Crystal; Case; Functional; Remark; Result
β-Si3N4(0001) with no adsorbed species; band of the antisymmetric C-H stretch of CH3 bonded to C (6 modes per cell) at the reacting site after the step Hf(NEtMe)4 → Hf(NEtMe)3* + NEtMe*, 1.5 nm² per periodic cell; PBEsol; the product may have lower forms; average bond length for the stretching mode 1.103 angstrom
oxygen vacancy (V_O) in amorphous indium gallium zinc oxide with In:Ga:Zn = 4:1:1; sample-averaged; r²SCAN; "a learned potential made the glass; not checked against measurements"; migration energy for long-range transport measured from the global-minimum site, charge state +2 1.31 eV
amorphous InGaZnO4 (cooled at 270 K/ps); "O atom (neighbours Ga at 1.82 Å (which has 3 O), Ga at 1.83 Å (4 O), Zn at 2.02 Å (5 O); 2.79 Å from the defect) at an O vacancy (charge +1; the missing O was bonded to 1 Ga and 2 Zn; nearest metals Ga at 1.6 Å, Zn at 2.0 Å, Zn at 2.4 Å, Ga at 2.7 Å and Ga at 2.7 Å)"; HSE06 on r2SCAN geometries; "a learned potential made the glass; this form is never the stable one in HSE06"; "s-orbital spin population in the atom's PAW sphere 0.008 electrons; p-projected spin density integrated over the atomic PAW sphere 0.039 electrons"
amorphous In-Ga-Zn oxide (In:Ga:Zn = 2:2:1); "In atom (bonded to 5 O; 2.91 Å from the defect) at interstitial H (charge -1; as a hydroxyl; nearest metals In at 2.6 Å, Ga at 2.7 Å, In at 2.8 Å, In at 2.9 Å and In at 2.9 Å)"; HSE06 on r2SCAN geometries; "such values missed their lab check, which had only other elements; a learned potential made the glass; the structure isn't a minimum in HSE06; metals trap two of the electrons, and in HSE06 such forms are almost never as stable as charge +1; includes a lasting rearrangement of the glass; the sign means little, as η is near 1"; C_Q (e²qQ/h) of ¹¹⁵In 209 MHz
amorphous MoO3 slab with a surface OH density of 4.1 per nm², modeling the native oxide on molybdenum; "reaction C6H6N* + H* → aniline at a full inhibitor layer of aniline (bound by aniline + OH* → C6H6N* + H2O; 2.7 per nm²), in-plane cell area 1.46 nm²"; HSE06-D3(BJ)//r2SCAN+rVV10; "r2SCAN+rVV10 missed its lab check on layers' densities and losses; a structure isn't fully relaxed; one patch of a glass that a learned potential made"; ΔE_rxn to the separated products 0.50 eV
TaSi2(s) formation via TaF5(g) + 13/2 SiH3Cl(g) → TaSi2(s) + 5/4 SiF4(g) + 13/4 SiH2Cl2(g) + 13/2 H2(g); -; CCSD(T) with measured sublimation enthalpies and rev-vdW-DF2's formation energy of the solid; -; Δ_rH(298 K) -3.96 eV
gas-phase reaction Zn(acac)2 + NH3 → Zn(NH2)(acac) + Hacac; acac: acetylacetonato; PBE0-D3(BJ); not checked against measurements; "molar enthalpy of reaction, Δ_rH_m, at 298 K 107.6 kJ mol⁻¹; entropy of reaction, ΔS_rxn (T = 298 K, P = 1 bar) 60 J/(mol K)"
diamond-cubic Ge; Li_Ge center, -1 charge state with 2 unpaired e⁻; PBEsol; rough, as its electronic state depends on the k-points; "shortest Li–Ge distance around Li (×3) 2.37 angstrom; 4th shortest Li–Ge interatomic distance 2.41 angstrom"
monoclinic polymorph of Hf0.5Zr0.5O2 (space group P21/c); zero pressure, one Hf16Zr16O64 SQS; r²SCAN; -; "shortest pseudocubic lattice parameter 5.133 angstrom; intermediate pseudocubic lattice parameter 5.203 angstrom; maximum pseudocubic lattice parameter 5.312 angstrom"
GaN(0001), with three Cl for every four top Ga atoms; etch step *GaCl2 + HF(g) → *GaCl2-F + H (on 1 N) (HF splitting its H-F bond), 1.05 nm² slab cell; rev-vdW-DF2//r2SCAN+rVV10; "not checked against measurements; a barrierless path may exist; a higher saddle may lie on the way; the polar slab has an unscreened field; the saddle covers only a later part of the step"; "activation energy from the adsorbed state 1.50 eV; transition state energy with respect to the separated reactants 1.22 eV; maximum energy climb along the reaction path, from any state to a later one 1.50 eV"
bare RuAl(110); "surface Al atom (bonded to 6 Ru and 3 Al, and to O of the adsorbate; level with the adsorbate-free surface's top heavy atom; one of 2 alike) beside reacted SiMe3(OMe) (split into C3H9OSi (on Al and Ru) and CH3 (on Al and Ru)), coverage 1.00 per nm²"; PBEsol ΔSCF on r2SCAN+rVV10 geometries; "its lab check passed, but had no case like this; other products may be lower"; XPS chemical shift of Al 2p3/2 from the substrate component 0.61 eV
amorphous Ga2O3; O atom (bonded to 3 Ga at 1.86 to 2.00 Å), pristine, quenched model 1; r2SCAN with semicore states; "such values missed their lab check; a learned potential made the glass"; ¹⁷O quadrupolar coupling constant C_Q 6.37 MHz
a 5-atom Pd cluster on Mo(110); lowest form found, unreacted with the surface; r2SCAN+rVV10; this method missed its lab check; "cluster binding energy per atom vs. separated adatoms on the surface (positive = bound) 0.15 eV; detachment energy of one atom to an isolated adatom 0.23 eV; mean adsorption energy per atom relative to free atoms (positive = exothermic) 4.95 eV; fragmentation energy into adsorbed clusters of 3 and 2 atoms 0.30 eV"
reaction 5 Al(C2H5)3(g) + 4 Ti(CH3)Cl3(g) → TiAl(s) + 4 Al(C2H5)2(CH3)(g) + 3 TiCl4(g) + 7/2 C2H4(g) + 7/2 C2H6(g); -; r2SCAN+rVV10//rev-vdW-DF2; this method missed its lab check, putting depositions too far uphill; "reaction energy (electronic) 0.04 eV; reaction Gibbs energy at 200 °C with all gaseous species at partial pressures of 1 bar -3.07 eV; reaction Gibbs energy at 300 °C with all gaseous species at partial pressures of 1 bar -3.69 eV; reaction Gibbs energy at 400 °C with all gaseous species at partial pressures of 1 bar -4.29 eV"
4H-polytype SiC(11-20) otherwise covered by H; "reaction SiH3Cl(g) → SiH3* + Cl* (dissociative adsorption; SiH3 goes to the C atom and Cl to the Si atom) at two bonded surface atoms (bare Si and bare C), in-plane supercell area 1.07 nm²"; r2SCAN+rVV10; -; "Si–C distance for the bond formed in the reaction, in the product 1.93 angstrom; Cl–Si distance for the bond formed in the reaction, in the product 2.11 angstrom"
layer-doped t-ZrO2 (P42/nmc, La cation fraction 12.5%, adjacent cation planes parallel to the polar phase's ac plane filled in succession, charge compensated by vacancies on 3.12% of the O sublattice); fully relaxed Zr28La4O62 supercell; HSE06 on r2SCAN+rVV10 geometries; "not checked against measurements; the tetragonal cell is distorted, and is tetragonal only on average"; theoretical band gap E_g (counting any defect levels) 5.33 eV
fcc Cu(111) / Rh2Si-terminated MnP-type RhSi(101) junction; bottom-to-top order, 20:4 surface-cell match, maximum strain 1.8%, 10° twist between close-packed rows of successive crystals; PBEsol + Landauer transport; "the same calculation in r2SCAN missed its lab check on sharp joins of pure metals; an idealized interface; sensitive to the cell, as the crystal has few channels"; "area-normalized resistance 5.37 fΩ m²; electron reflection coefficient R (mean), bottom Cu side incidence 89.4 %; mean R for electrons entering the interface from the upper RhSi 38.2 %; Landauer G/A 0.1188 ×10¹⁵ S/m²"
O vacancy near the interface of monoclinic-phase HfO2(001) on an amorphous SiO2 layer; interface 1, 3.4 Å deep in monoclinic HfO2, 3 bonds to Hf; r²SCAN; "one site in one model; a metastable level in HSE06; the defect moves or rebonds away from this site; a nearby site is lower; a lower state of another sort isn't counted; the same calculation in HSE06 missed its lab check"; CTL (+2/+1) relative to the m-HfO2 VBM 3.99 eV
aqueous-phase hydrolysis of the Si-O linkage by water in the Si(OH)3-OSi(OH)3 cluster representing SiO2; no further explicit waters, etchant at 1 mol/L, associative path; PBE0-D3(BJ)/SMD//B3LYP-D4; this method missed its lab check; "ΔG(separated reactants → reactant complex) at 25 °C -0.7 kJ mol⁻¹; relative Gibbs energy of TS1 (Si-O formation, 25 °C, separated reactants taken as zero) 96.7 kJ mol⁻¹; ΔG_IM relative to the sum of the isolated reactants (adduct intermediate, T = 25 °C) 92.1 kJ mol⁻¹; ΔG_TS2 (Si-O breaking + H transfer, T = 25 °C, relative to the free reactants) 133.5 kJ mol⁻¹; ΔG_PC relative to isolated reactants (T = 25 °C) 21.2 kJ mol⁻¹"
a single Mo adatom on one layer of pseudomorphic Ag on Pt(111); -; r2SCAN+rVV10; "this method missed its lab check on metal adatoms; the slab's magnetism may be an artefact; the added element's arrangement is assumed"; adsorption energy relative to the free atom (negative = bound) -2.194 eV
the gas-phase reaction HfEt(OMe)3 → HfH(OMe)3 + C2H4; -; transition-state theory on ωB97M(2)//PBE0-D3(BJ); not checked against measurements; "lg(k∞/s⁻¹) at T = 200 °C -4.1; lg(k∞/s⁻¹) at T = 300 °C -1.1; lg(k∞/s⁻¹) at T = 400 °C 1.0"
H-terminated Si(110) (one H per surface Si atom); "etch step (*Si)(*SiH)SiF2 + HCl(g) → (*Si)SiClF2 + *SiH2 (HCl breaking the Si-Si chain bond; once the site has reacted with 1 HF), A_cell = 1.25 nm²"; RPBE//r2SCAN+rVV10; r2SCAN+rVV10 missed its lab check on barriers; "activation energy from the adsorbed state 1.49 eV; TS energy relative to isolated reactants 1.47 eV; E_a,rev 0.94 eV"
0.25 ML O(fcc)/Ir(111)-(2×2); O atom (bonded to 2 H, and to Ir of the surface) of intact adsorbed H2O, 0.98 nm⁻² coverage; PBEsol ΔSCF on r2SCAN+rVV10 geometries; not checked against measurements; O 1s CLS relative to O coordinated to 2 H in an isolated H2O molecule, with the pre-adsorption surface work function added -0.75 eV
amorphous In-Ga-Zn-O (In:Ga:Zn = 1:1:4); -; r²SCAN; "a learned potential made the glass; sensitive to soft modes"; ionic part of the static dielectric constant 8.6
clean distorted cubic TaN(100) surface with an adsorbed Sb_3 cluster; non-reacted adsorption configuration; RPBE; "the same calculation in r2SCAN+rVV10 missed its lab check; a soft, vacancy-free slab, unlike the real crystal"; energy of the heaped or upright form less the flat-lying form 1.31 eV
InP (F-43m) with Be on 6.25% of the In sites (1.2×10²¹ cm⁻³); periodic array of neutral dopants, at the undoped r2SCAN+rVV10 lattice, no spin-orbit coupling; HSE06 on r2SCAN geometries; this method missed its lab check; "theoretical bandgap shift of the undoped host with the same number of holes and a uniform compensating background -0.009 eV; shift of the absorption edge to higher energy in the dopant-free host with the same number of holes in jellium 0.531 eV; optical mass of the pristine host at the same hole density with compensating jellium 0.523 m0; unscreened plasma frequency ħω_p (undoped host, same hole density, compensating jellium) 1.80 eV"
zinc blende GaN with Mg on 8.33% of the cation sites and Si on 8.33% of the cation sites; stress-free, one quasi-random Ga40Mg4Si4N48 cell; LDA; not checked against measurements; total energy relative to the wurtzite structure -10.2 meV per formula unit
an isolated pair of neutral Y and Ir atoms; lowest electronic state found, head-on collision, by centre-of-mass energy; scalar-relativistic Hartree-Fock; "not checked against measurements; lacks spin-orbit coupling, which matters here"; "turning-point distance for a collision energy of 1 eV 1.920 angstrom; turning-point distance for a collision energy of 3 eV 1.789 angstrom; turning-point distance for a collision energy of 10 eV 1.609 angstrom; turning-point distance for a collision energy of 30 eV 1.414 angstrom; turning-point distance for a collision energy of 100 eV 1.174 angstrom"
Ru(0001) surface with a monolayer of hydrogen adsorbed at fcc hollow sites; Cl atom (bonded to 3 Ru of the surface) of adsorbed atomic Cl, 0.99 nm⁻² coverage; RPBE ΔSCF on r2SCAN+rVV10 geometries; not checked against measurements; chemical shift of the chlorine 2p3/2 binding energy relative to chlorine bonded to hydrogen in HCl vapour, corrected by adding the work function of the adsorbate-free surface -4.09 eV
single gas-phase pair of neutral P and Ar atoms; lowest-energy electronic solution found, vs. two non-interacting atoms; scalar-relativistic CCSD(T); not checked against measurements; "interaction energy at a separation of 1.6 Å 7.593 eV; interaction energy at a separation of 1.8 Å 4.217 eV; interaction energy at a separation of 2 Å 2.784 eV; interaction energy at a separation of 2.2 Å 2.168 eV; interaction energy at a separation of 2.4 Å 1.260 eV; interaction energy at a separation of 2.6 Å 0.686 eV"
an isolated pair of neutral Nb and In atoms; lowest electronic state found, classical scattering by the repulsive part of the potential, by centre-of-mass energy; scalar-relativistic MP2; "not checked against measurements; less sure, as one determinant describes the pair poorly"; "σ_MT(E = 100 eV) 5.23 Å²; σ_MT(E = 300 eV) 3.27 Å²; σ_MT(E = 1000 eV) 1.84 Å²; σ_MT(E = 3000 eV) 0.996 Å²"
amorphous SiO2 surface bearing 4.1 OH groups per nm²; "bis(cyclopentadienyl)dimethylhafnium adsorbed on a full inhibitor layer of (dimethylamino)trimethylsilane (bound by SiMe3(NMe2) + H* → SiC3H9* + C2H7N; 2.8 per nm²), in-plane cell area 1.45 nm²"; HSE06-D3(BJ)//r2SCAN+rVV10; "not checked against measurements; one patch of a glass that a learned potential made; the slab has a lower form"; molecular adsorption energy, E(surface + molecule) − E(surface) − E(molecule) -0.65 eV